When the gas-phase reaction HCl + SiH(NH2)3 → H2 + SiCl(NH2)3 (second reactant: a molecular model of a hydride on nitride; surface modeled: silicon nitride) is calculated with CCSD(T)//ωB97X-D3(BJ) (remark: not checked against measurements), the enthalpy of reaction at 298 K is -101.8 kJ mol⁻¹.
When the gas-phase reaction HfCl4 + cyclo[OSiH2OSiH2OSiH2OSiH2] → Hf(OSiH2OSiH2OSiH2OSiH2Cl)Cl3 (second reactant: a molecular model of a siloxane ring of four Si; surface modeled: silica) is calculated with r²SCAN-D4//ωB97X-D3(BJ) (remark: not checked against measurements; the new group bends back onto the metal, which a surface may not allow), the enthalpy of reaction at 298 K is -18.7 kJ mol⁻¹.
We ran r²SCAN-D4//PBE0-D3(BJ) on the gas-phase reaction AsH2Ph → AsH + C6H6 (remark: not checked against measurements) and found that its reaction enthalpy at 298 K is 123.4 kJ mol⁻¹.
We ran PBE0-D3(BJ) on the gas-phase reaction TaI5 + HF → TaFI4 + HI and found that its reaction enthalpy at 298 K is -26.9 kJ mol⁻¹ and its reaction entropy ΔSr (298 K, 1 bar) is 15 J/(mol K).
We ran PW6B95-D3(BJ)//ωB97X-D3(BJ) on the gas-phase ligand exchange CoCp(CO)2 + AlH3 → CoH(CO)2 + AlH2Cp (remark: not checked against measurements) and found that its enthalpy of reaction at 298 K is 114.6 kJ mol⁻¹.
We ran r²SCAN-D4//PBE0-D3(BJ) on the gas-phase reaction NbF3 → NbF2 + F (remark: not checked against measurements; a ground state's spin is unsure) and found that its reaction enthalpy at 298 K is 556.9 kJ mol⁻¹.
When the gas-phase reaction ZrCp2Cl2 + HF → ZrCpFCl2 + CpH is calculated with ωB97M-V//PBE0-D3(BJ) (remark: not checked against measurements), the reaction enthalpy at 298 K is -15.8 kJ mol⁻¹, the reaction Gibbs free energy at 298 K and 1 bar is -32 kJ mol⁻¹, the reaction Gibbs free energy at 500 K and 1 bar is -43 kJ mol⁻¹ and the reaction Gibbs free energy at 700 K and 1 bar is -52 kJ mol⁻¹.
We ran CCSD(T)//ωB97X-D3(BJ) on the homogeneous gas-phase ligand metathesis WF6 + SiH3N(CH3)2 → W(N(CH3)2)F5 + SiH3F (remark: not checked against measurements) and found that its enthalpy of reaction at 298 K is -79.1 kJ mol⁻¹.